Calculated properties

At the N12 level, Sc4BSb2 [I4/mmm] (remark: without LO-TO splitting) shows a maximum zone-center phonon frequency (no LO-TO splitting) of 639 cm^-1.
According to HSE06 hybrid DFT, CoPt4Zn [P4/mmm] has a magnetization M of 0.4 μB/atom.
At the PET-OMat-S (machine-learned potential) level, NbRu₂RhAl₂ [P4mm, No. 99] (remark: without LO-TO splitting) shows a maximum zone-center phonon frequency (no LO-TO splitting) of 375 cm^-1.
According to MS1, In₆PBi₂Sb₃ [Cm, No. 8] (uniaxial strain ε = +1% along [001]) has a DOS within ~0.4 eV of EF of 0.089 states/eV per atom.
At the r2SCAN meta-GGA level, Cu₃Si₂GeP₆ [C2, No. 5] shows a mean Cu-site bond distance (CN = 4) of 2.264 Å.
According to DFT (PBEsol), nickel trialuminide [Pmmm, No. 47] has a DOS within ~0.2 eV of EF of 0.386 states/eV per atom and an average Fermi velocity of 7.889 10⁵ m/s.
At the vdW-DF2 level, GaAl5N5Sb [P3m1] shows a DOS within ~0.4 eV of EF of 0.092 states/eV per atom.
At the r2SCAN meta-GGA level, inverse perovskite Ca₃SnO (uniaxial strain ε = +0.75% along [111]) shows an E_strained − E_unstrained of 0.428 meV atom⁻¹ and a uniaxial stress (tension positive) of 0.942 GPa.
According to DD-r2SCANH, C₂H₆Zn [P2₁/c, No. 14] (pressurized to 3 GPa) has a computed bandgap of 6.6 eV.
According to WC, GaAlBAs₃ [Cm, No. 8] has a computed bandgap of 0.6 eV.
At the HSE06+D3(BJ) level, WV₂S₄Se₂ [P-6m2, No. 187] shows a magnetization M of 0.2 μB/atom.
According to DFT (PBEsol), ordered Nb₃In₀.₅Ga₀.₅ [Pm-3, No. 200] (uniaxial ε_[111] = +2.4%, ε⊥ = 0) (remark: doubtful: the cells may differ in a second way, such as a distortion that only some of them made, so their differences needn't come from the stated change) has a DOS within ~0.2 eV of EF of 1.375 states/eV per atom and an E_strained − E_unstrained of 4.080 meV atom⁻¹.